Simulation summary

Compound, Space group, Case, Method, Remark, Result
LaAs2(001) slab, "P2_1/c, monoclinic", 15.2 Å film, DFT-LDA, -, ionization potential 3.58 eV
Ti3InN(100) slab, "C2/m, monoclinic", 8.9 Å film, PET-OMAD-S (machine-learned potential), -, E_surf 1.60 J m-2
Li2CaBr4, C2/m, "(110) surface, 8.1 Å film", hybrid DFT (HSE06), -, electron affinity (EA) 2.19 eV
Hf3CoGe2(100) slab, "Pnma, orthorhombic", 15.8 Å film, hybrid DFT (HSE06), -, density of states N(E) averaged over approximately EF ± 0.2 eV 0.455 states/eV per atom
cubic HgF2(110) slab, -, 15.7 Å film, MACE-MPA-0+D3(BJ) (machine-learned potential), -, E_surf 0.56 J m-2
Ag2RhCl6, "R-3, rhombohedral", "O_i[0] defect, 36-atom cell", rVV10, -, density of states N(E) averaged over approximately EF ± 0.4 eV 0.775 states/eV per atom
GaSn2As, "I-42d, tetragonal", -, DFT (r2SCAN), -, c33 79.12 GPa; c44 37.99 GPa; νH 0.253; empirically predicted hardness HV 4.527 GPa; polycrystalline longitudinal sound velocity 4.084 km/s; transverse wave speed cT in a polycrystalline solid 2.347 km/s
TaW6(100) slab, "I4/mmm, tetragonal", 4.8 Å film, HSE03, -, calculated bandgap 0.00 eV
MgCd6Se6Te, "R3m, rhombohedral", "V_Cd[0] defect (site 6 of 6), 42-atom cell, from the pure elements", hybrid DFT (HSE06), doubtful: it includes the strain energy of another functional's geometry, ΔEf 4.59 eV
mullite-type Bi2Al4O9, -, "Cr_Bi defect, 1 in 4", hybrid DFT (HSE06), doubtful: two programs disagree under PBEsol, largest local magnetic moment (spin contribution) 2.483 μ_B
ZnGa2O4, "I4_1/amd, tetragonal", "Ag_Ga defect, 1 in 8", DFT (r2SCAN), -, unit cell dimension a 5.948 angstrom; cell length c 8.408 angstrom; avg. dopant–NN distance (6 neighbors) 2.149 angstrom; change in cell volume per atom 2.254 %
KCl2F, "P4/mmm, tetragonal", -, hybrid DFT (HSE06), -, electron effective mass m* 0.63 m0
Ca4YSe5, "I4/mmm, tetragonal", -, DFT (PBEsol), -, density of states N(E) averaged over approximately EF ± 0.4 eV 0.177 states/eV per atom
SrRuFeGe2(100) slab, "I-4m2, tetragonal", 4.1 Å film, DFT (PBEsol), -, work function Φ 3.84 eV
RbLaTl2I6, "R3, rhombohedral", "Pb_Tl defect (site 1 of 2), 1 in 6", PBEsol+D3(BJ), doubtful: it includes the strain energy of another functional's geometry, substitutional energy 1.53 eV
CrRu3(0001) slab, "P6_3/mmc, hexagonal", 8.4 Å film, DFT-LDA, -, work function Φ 5.11 eV